Computed values

Cu2GaPdSr (Imm2, no. 44) by r2SCAN => stiffness matrix element C11 111 GPa, stiffness matrix element C12 46.4 GPa, stiffness matrix element C13 72.9 GPa, stiffness matrix element C22 109 GPa, stiffness matrix element C23 77.5 GPa, stiffness matrix element C33 107 GPa